First-principles data

Cu2Sb-type MnAlGe (P4/nmm), Ga substituting for Ge, 1 in 8 by r2SCAN meta-GGA → substitution energy E_sub -0.01 eV
Ca2PdAu3In2 (P3m1), Sr substituting for Ca (14-fold site), 1 in 8 by HSE06 hybrid DFT → substitution energy E_sub 0.29 eV